Computed values

[revPBE] MoW2Si6(001) surface (#69), t_film = 6.8 Å: E_vac − E_F = 4.4 eV
[PBE] In5Mg(10-10) surface (#189), t_film = 15.1 Å: E_vac − E_F = 3.9 eV
[PBE] NiLaBP(100) surface (#129), t_film = 6.0 Å: E_vac − E_F = 3.2 eV
[rev-vdW-DF2] PtSSe (P3m1), sheet, 5 layers (remark: doubtful): E_vac − E_F = 4.6 eV